First-principles data

formula; symmetry; system; functional; remark; result; experimental value
zinc-blende TeZn; -; strained +1.5% in shear between [001] and [110]; LDA; -; calculated direct gap E_g,dir 0.960 eV; unstrained TeZn (sphalerite, F-43m): band gap = 2.2 eV
rhombohedral Hg2SeTe; R3m; -; mBEEF; -; "electronic DOS in a window of about ±0.2 eV centered on the Fermi energy 0.452 states/eV per atom; average Fermi velocity 4.951 10⁵ m/s"; -
tetragonal MgPb2S2Se; I4/mmm; under 2 GPa; r2SCAN; -; calculated VBM–CBM gap 1.31 eV; -
tetragonal intermetallic Ta4NbW5; P4/mmm; -; WC; -; electronic DOS in a window of about ±0.2 eV centered on the Fermi energy 0.679 states/eV per atom; -
ZrS2; R-3m; -1% biaxial strain in the (0001) plane; GW (G₀W₀@r2SCAN); -; calculated direct gap E_g,dir 2.620 eV; -
tetragonal intermetallic V2Pd3; I4/mmm; -; BEEF-vdW; -; "elastic stiffness c33 255.0 GPa; elastic stiffness c44 96.11 GPa; ν (Hill average) 0.309; polycrystalline longitudinal elastic wave velocity v_l 5.325 km s⁻¹; v_t (polycrystal) 2.799 km s⁻¹; Debye temperature from elastic wave velocities 380.9 K"; -
tetragonal cesium magnesium hydride Cs2MgH4; I4/mmm; biaxial ε_∥ = -2.4%, (100) plane; PBEsol; without LO-TO splitting; highest phonon wavenumber at q = 0 (without LO–TO splitting) 1077 cm^-1; -
orthorhombic Br2F2KRb; Cmcm; biaxial ε_∥ = -1.5%, (100) plane; PBEsol; -; "strain energy E_s 2.051 meV/atom; mean in-plane stress (negative in compression) -0.911 GPa"; -
orthorhombic magnesium hafnium oxide MgHf2O5; Cmcm; -; PET-OMat-S+D3(BJ) (machine-learned potential); without LO-TO splitting; highest phonon wavenumber at q = 0 (without LO–TO splitting) 740 cm^-1; -
rhombohedral AsBeCs2PRb2; R3m; -; BEEF-vdW; -; calculated VBM–CBM gap 0.69 eV; -
AlIrF6; R-3; -; vdW-DF-C09; -; cell volume per atom 10.8 Å3/atom; -
chalcopyrite BeGeP2; -; -; r2SCAN; -; compression modulus 91 GPa; -
TiMoN; P4/nmm; -; PET-MAD-S 1.6 (machine-learned potential); -; lowest zone-center optical phonon frequency (negative if imaginary) 151.1 cm^-1; -
cubic intermetallic TiAuIn; F-43m; biaxial ε_∥ = +1%, (001) plane; r2SCAN0; -; calculated VBM–CBM gap 1.44 eV; -
stannite-type Cu2Se4SiZn; -; -; PBEsol; doubtful; "directionally averaged lattice thermal conductivity κ_L at room temperature 6.412 W/m·K; lattice thermal conductivity perpendicular to the c axis at room temperature 6.569 W/m·K; κ_L,c(300 K) 6.100 W/m·K; mean phonon thermal conductivity κ_ph at room temperature, excluding phonon-isotope scattering 6.512 W/m·K"; -
monoclinic scandium indium aluminum nitride Sc2InAlN4; Pm; uniaxial [010] strain of +1%; PBEsol; -; cell volume per atom 13.3 Å3/atom; -